fluorinated monoclinic ZrO2(001), with 7.5 bridging F per nm², etch step *ZrF2 + *O + HF(g) + HF(g) → *ZrF2-F + *O-H + HF(g) (HF splitting its H-F bond over ZrF2 and O, with a second HF as the proton's relay), 1.07 nm² cell | rev-vdW-DF2//r²SCAN+rVV10 (remark: not checked against measurements; no saddle was found; the barrier from the intact adsorbed state is unknown) | overall barrier height (greatest energy of any state above any preceding one, desorption steps included): 0.56 eV
OH-terminated amorphous SiO2 (4.1 OH nm⁻²), Ru atom (bonded to 2 O of the surface) of the adsorbed product of the step O-H* + O-Ru(C5H5)* → (O)2Ru* + CpH (earlier: RuCp2 binds at O-H and loses Cp as CpH), surface concentration Γ = 0.69 nm⁻² | PBEsol ΔSCF on r²SCAN+rVV10 geometries (remark: its lab check passed, but had no case like this; one small patch, and a learned potential made the glass; the surface is metastable, as it has a lower form; its calibration, in a metal, may not carry over; the product may have lower forms; less sure, as electrons probably drifted into a level that the hole pulls down; about the mean of a spin-split line; functionals disagree widely; less sure for a transition metal in a compound) | Ru 3d5/2 core ionization energy (relative to the vacuum level of the surface with no adsorbate, calibrated using one experimental peak): 288.67 eV
SrO-terminated, hydroxylated and reconstructed tetragonal SrTiO3(001) surface with two-Sr-bridging OH and lattice OH, after exchanging 6.6 OH per nm² for Br, surface unit cell of 1.21 nm² | r²SCAN+rVV10 (remark: a rebuilt layer, which a real surface needn't reach) | ⟨q_Bader⟩, added Br, CN_Sr = 2: -0.78 e | average Br–Sr bond length of added Br bonded to 2 Sr: 2.955 Å
bare, unpassivated (110) InAs, Cl atom (bonded to In of the surface) of the adsorbed product of the step HfCl4 → HfCl3* + Cl*, surface concentration Γ = 0.64 nm⁻² | r²SCAN ΔSCF on r²SCAN+rVV10 geometries (remark: its lab check passed, but had no case like this; the product may have lower forms) | Cl 2p3/2 core ionization energy (relative to the vacuum level of the surface with no adsorbate, calibrated using one experimental peak): 202.41 eV
Hf(NMe2)4 adsorbed on β-Si3N4(10-10) with 4.5 NH2 and 4.5 NH per nm², coverage 0.76 per nm², intact | r²SCAN+rVV10 | surface distortion energy: 0.82 eV | adsorbate preparation energy: 1.44 eV | interaction energy between the deformed adsorbate and the deformed surface: -3.43 eV | non-local dispersion part of the adsorption energy: -0.78 eV
gaseous Si(NEt2)(OMe)3, name: (diethylamino)trimethoxysilane | G0W0@ωB97X-D3(BJ)//ωB97X-D3(BJ) | binding energy of occupied level 1, counted from the highest, with levels of like energy grouped: 8.6 eV | binding energy of occupied level 2, counted from the highest, with levels of like energy grouped: 10.7 eV | binding energy of occupied level 3, counted from the highest, with levels of like energy grouped: 11.1 eV | binding energy of occupied level 4, counted from the highest, with levels of like energy grouped: 11.4 eV | binding energy of occupied level 5, counted from the highest, with levels of like energy grouped: 11.6 eV | binding energy of occupied level 6, counted from the highest, with levels of like energy grouped: 11.9 eV
In-Ga-O in the amorphous phase (In:Ga at. ratio 1:2), Ga atom (bonded to 5 O; 2.79 Å from the defect) at an O vacancy (charge +2; the missing O was bonded to 1 In and 2 Ga; nearest metals In at 2.4 Å, Ga at 2.5 Å, Ga at 2.6 Å, Ga at 2.8 Å and Ga at 3.2 Å) | HSE06 on r²SCAN geometries (remark: such values missed their lab check; a learned potential made the glass; includes a lasting rearrangement of the glass) | ⁷¹Ga quadrupole coupling constant (C_Q): -21.3 MHz
4H-carborundum, Be–Cl defect pair (Be_Si–Cl_C), 4H polytype, charge +1, on the C site with 4 Si at 1.89 Å and the Si site with 4 C at 1.89 to 1.90 Å, atom: C with 1 Be at 1.80 Å and 3 Si at 1.85 Å, 1.8 Å from the defect | r²SCAN ΔSCF (remark: such values missed their lab check) | C 1s core-level shift relative to the same site in the perfect crystal: -0.49 eV | C 1s XPS chemical shift vs. the mean of all carbon sites in the defect-free crystal: -0.47 eV | initial-state C 1s binding-energy shift with respect to the corresponding site in the pristine crystal: -0.50 eV | core-hole screening component of the carbon 1s XPS chemical shift vs. the same crystallographic site in the defect-free crystal: 0.01 eV
clean (110) surface of molybdenum, surface Mo atom (bonded to 10 Mo, and to S of the adsorbate; level with the adsorbate-free surface's top heavy atom) beside reacted SF4 (split into S (on Mo) and 4 × F (on Mo)), surface concentration Γ = 0.89 nm⁻² | RPBE ΔSCF on r²SCAN+rVV10 geometries (remark: its lab check passed, but had no case like this; other products may be lower) | Mo 3d5/2 core-level binding energy (CLBE, Fermi-level reference, aligned to one measured peak): 227.75 eV | Mo 3d5/2 core-level shift with respect to the substrate line: -0.14 eV
zinc-blende boron monoarsenide, vacancy–H defect pair (V_B–H_i), charge -2, nearly C3v symmetry, local vibrational mode: the only one, mainly a stretch of As-H | DFT-r2SCAN (remark: the structure may be metastable in r2SCAN; may depend on the cell's size and k-points) | KE(defect H)/KE(mode): 0.99 | vibration angle of the defect's H atom from a ⟨111⟩ direction: 0 °
isolated Cl atom on a freestanding graphene monolayer with a single C vacancy defect | RPBE-D3(0) on r²SCAN+rVV10 geometries (remark: barely checked against measurements) | energy of the most stable site referenced to the pristine-sheet adatom: -2.18 eV
Ga2O3(010) (β phase, clean surface), band of the C-H stretch of CH3 bonded to Si (mixed with the antisymmetric C-H stretch of CH3 bonded to N; one mode per cell) at the reacting site after the step SiMe3(NMe2) → SiMe3* + NMe2*, 1.4 nm² supercell | DFT-PBEsol (remark: such values missed their lab check in r2SCAN+rVV10; the product may have lower forms) | ω_harm: 2982 cm⁻¹
aqueous conversion of [RuO2(C4H4O6)(H2O)] (trigonal bipyramidal, triplet, ligand bound by 1 alcohol O and 1 carboxyl O, protonated at alcohol O and carboxyl O) to [RuO(C4H4O6)(OH)2] (square pyramidal, singlet, ligand bound by 2 alcohol O, protonated at carboxyl O ×2), balanced by liquid water; ligand, in any protonation state: L-tartrate | ωB97M-V/SMD//B3LYP-D4 with 12 explicit outer waters and a learned potential's vibrations (remark: not checked against measurements; unsure by about 10 kJ/mol) | ΔG°(25 °C): 0.0 kJ mol⁻¹
an extra Bi atom in amorphous Ru70Ta30, relaxed from the largest voids, mean over sites | DFT-r2SCAN (remark: this method missed its lab check; a learned potential made the glass; single hops understate the barrier to diffusion) | smallest single-jump activation barrier: 1.66 eV
Ga-Zn-O in the amorphous phase (Ga:Zn at. ratio 5:1), Ga atom (bonded to 4 O; 1.65 Å from the defect) at an O vacancy (charge +2; the missing O was bonded to 2 Ga and 1 Zn; nearest metals Ga at 1.6 Å, Ga at 2.4 Å, Zn at 2.8 Å, Ga at 3.4 Å and Ga at 3.6 Å) | LAK on r²SCAN geometries (remark: such values missed their lab check; a learned potential made the glass) | ⁷¹Ga quadrupole coupling constant (C_Q): -10.2 MHz
gallium(III) phosphide (GaP), S–H defect pair (S_P–H_i), lowest formation energy configuration for each q | DFT-HSE06 (remark: the pair may not be bound; not checked against measurements) | lowest principal elastic dipole moment at charge +2 and EF = Ev (positive sign: defect expands the lattice): 6.2 eV | middle principal elastic dipole moment at charge +2, Fermi level at VBM (sign convention: positive expands the crystal): 6.9 eV | P_max(q = +2, EF = E_VBM), largest eigenvalue of the elastic dipole tensor (positive = expansion): 11.5 eV
CH2(ads) on Ir(111) at a preadsorbed hfac coverage of 1.9 nm⁻², 1.61 nm² cell, hfac: hexafluoroacetylacetonate | r²SCAN+rVV10//rev-vdW-DF2 (remark: the same calculation in rev-vdW-DF2 missed its lab check on clean surfaces) | formation energy ΔEf with respect to gaseous CH4 and H2: 0.65 eV
a-InGaZnO (In:Ga:Zn = 3:2:1), In atom (bonded to 6 O; 2.12 Å from the defect) at an O vacancy (charge +2; the missing O was bonded to 2 In, 1 Ga and 1 Zn; nearest metals Ga at 2.0 Å, In at 2.1 Å, Zn at 2.2 Å, In at 2.2 Å and In at 3.4 Å) | DFT-r2SCAN (remark: not checked against measurements; a learned potential made the glass; without the cell's charged background, about 0.2 eV higher per unit of positive charge; with the core hole its sign may differ) | In 1s XPS binding energy shift (initial-state approximation) referenced to the mean of all In sites in the defect-free film: -0.19 eV | In 1s binding energy shift in the initial-state approximation, relative to the same atom without the defect: 0.19 eV
wurtzite ZnO (P63mc), In on Zn's site next to interstitial H, net spin 1 μB at charge +1 and 0 μB at charge 0, in a metastable form at charge +1 | HISS (remark: one charge is never the lowest (negative U); the pair isn't bound at some charges; this method missed its lab check) | trap level Et − Ev (0/+1): 1.75 eV | trap depth Ec − Et (0/+1): 1.71 eV
Ta(NH)I3* isomerization to Ta(HI)NI2* on ε-TaN(10-11) (N termination) | harmonic transition-state theory on optB88-vdW//rev-vdW-DF2 (remark: the same calculation in rev-vdW-DF2 missed its lab check on barriers; a pose with a barely broken bond is lower; the path's real top is probably higher; only an estimate, as no saddle converged) | log10 of the forward rate constant in s⁻¹ at 200 °C: 6.4 | log10 of the forward rate constant in s⁻¹ at 300 °C: 7.7 | log10 of the forward rate constant in s⁻¹ at 400 °C: 8.6
cubic beryllium telluride (BeTe) (F-43m, No. 216), sheared along [-1-12] on (111), cell otherwise free to relax | DFT-r2SCAN | separation of the beryllium–tellurium neighbours most extended by the load when sheared to 0% strain: 2.452 Å | separation of the beryllium–tellurium neighbours most extended by the load when sheared to 1.4% strain: 2.452 Å | separation of the beryllium–tellurium neighbours most extended by the load when sheared to 3.5% strain: 2.454 Å | separation of the beryllium–tellurium neighbours most extended by the load when sheared to 7% strain: 2.459 Å | separation of the beryllium–tellurium neighbours most extended by the load when sheared to 10.5% strain: 2.470 Å | separation of the beryllium–tellurium neighbours most extended by the load when sheared to 14% strain: 2.484 Å
gas-phase dissociation As(NH2)(OtBu)2 → As(NH2)(OtBu) + OtBu | r²SCAN-D4//ωB97X-D3(BJ) (remark: not checked against measurements) | dissociation energy at 0 K: 3.06 eV
AlSb (F-43m) with Si replacing 1.56% of the Sb atoms (2.7×10²⁰ cm⁻³), ordered neutral dopants, r2SCAN+rVV10 lattice parameters of the pristine host, spin-orbit coupling neglected | LAK on r²SCAN geometries (remark: not checked against measurements) | impurity scattering potential for holes (rms matrix element times cell volume) at q = 0.44 Å⁻¹ and 0.16 eV from the valence band edge: 31 eV Å³
bare Ag(111), ordered monolayer of the carboxylic acid C7H5F9O2 (R-COOH → RCOO* + ½ H2, R = 1H,1H,2H,2H-perfluorohexyl), 3.47 molecules per nm², 1 per cell | optB88-vdW on rev-vdW-DF2 geometries (remark: not checked against measurements; noisy by about 0.05 eV) | bare-surface work function Φ0: 4.77 eV
amorphous HfO2 on amorphous InGaZn4O7, Zn atom (bonded to 3 O at 1.97 to 2.06 Å and 1 Zn at 2.79 Å; 1.8 Å from the defect's centre; 5.6 Å into the amorphous InGaZn4O7 from the interface) at an O vacancy (charge 0; 5.5 Å into the amorphous InGaZn4O7 from the interface) in a stack | HSE06 ΔSCF (remark: atoms' shifts narrowly missed their lab check; one small model of the interface) | ΔBE(Zn 2p) vs. the interior mean of defect-free amorphous InGaZn4O7: -0.15 eV
solid Fe(C9H11O)(C5H5) (C9H11O has SMILES CCCC([O-])=C1C=CC=C1), molecular crystal, P212121, Z = 4 (primitive cell) | rev-vdW-DF2 (remark: this method missed its lab check on differences between like compounds; this functional's sublimation energies depend on the pseudopotentials) | ΔE_sub (static, no vibrations): 114.5 kJ mol⁻¹ | molar sublimation enthalpy Δ_subH_m(298 K): 109.3 kJ mol⁻¹ | intermolecular cohesive energy (molecules fixed in their crystal conformation): 120.2 kJ mol⁻¹ | molecular relaxation energy (gas-phase minimum minus isolated molecule at its crystal geometry): -5.7 kJ mol⁻¹
In-Ga-O in the amorphous phase (In:Ga at. ratio 1:5), O atom (bonded to 1 In and 2 Ga; 3.02 Å from the defect) at an O vacancy holding one H (charge -1; as H on metal; the missing O was bonded to 1 In and 2 Ga; nearest metals Ga at 1.4 Å, Ga at 1.6 Å, In at 2.4 Å, Ga at 2.9 Å and Ga at 3.4 Å) | DFT-r2SCAN (remark: such values missed their lab check; a learned potential made the glass; metals trap two of the electrons, and in HSE06 such forms are almost never as stable as charge +1) | C_Q(¹⁷O): 4.33 MHz | EFG asymmetry parameter η: 0.78
monoclinic hafnium dioxide, Ba–F defect pair (Ba_Hf–F_O), O site surrounded by 3 Hf atoms averaging 2.08 Å away, m_tot(q = +1) = 0 μB, m_tot(q = 0) = 1 μB | DD-r²SCAN (remark: one charge is never the lowest (negative U); such values missed their lab check) | energy of the effective phonon mode at charge +1, 1D configuration coordinate for the +1/0 transition: 48 meV | Franck–Condon shift dFC in charge state 0, from the geometry of charge state +1: 4.17 eV | SHR in charge state 0, from the geometry of charge state +1: 130 | energy of the effective phonon mode at charge 0, 1D configuration coordinate for the +1/0 transition: 31 meV
an O vacancy in amorphous In-Ga-Zn oxide (In:Ga:Zn = 1:1:2), 162-atom sample no. 4 | HSE06 (relaxed in HSE06) (remark: a learned potential made the glass; not checked against measurements; corrected for the glass's own relaxation) | long-range migration barrier from the lowest-energy site, charge state +2: 1.23 eV
amorphous In2O3 (a-In2O3), O atom (bonded to 4 In; 2.52 Å from the defect) at an O vacancy holding one H (charge -1; as H on metal; the missing O was bonded to 4 In; nearest metals In at 1.9 Å, In at 2.2 Å, In at 2.4 Å, In at 2.4 Å and In at 3.4 Å) | LAK on r²SCAN geometries (remark: such values missed their lab check; a learned potential made the glass; it may ionize in a larger cell; metals trap two of the electrons, and in HSE06 such forms are almost never as stable as charge +1; includes a lasting rearrangement of the glass) | C_Q(¹⁷O): 2.13 MHz
amorphous In-Ga oxide (In:Ga = 2:1), O atom (bonded to 1 In and 2 Ga at 1.89 to 2.03 Å), defect-free, quenched sample 7 | r²SCAN with semicore states (remark: such values missed their lab check; a learned potential made the glass; the sign means little, as η is near 1) | C_Q(¹⁷O): 4.32 MHz
In-Zn-O in the amorphous phase (In:Zn at. ratio 1:1), Zn atom (bonded to 4 O; 3.44 Å from the defect) at an O vacancy (charge +2; the missing O was bonded to 4 In; nearest metals In at 2.3 Å, In at 2.5 Å, In at 2.7 Å, In at 2.8 Å and Zn at 3.1 Å) | DFT-r2SCAN (remark: not checked against measurements; a learned potential made the glass; includes a lasting rearrangement of the glass; without the cell's charged background, about 0.2 eV higher per unit of positive charge; with the core hole its sign may differ) | Zn 1s XPS binding energy shift (initial-state approximation) referenced to the mean of all Zn sites in the defect-free film: 0.56 eV | Zn 1s binding energy shift in the initial-state approximation, relative to the same atom without the defect: 0.22 eV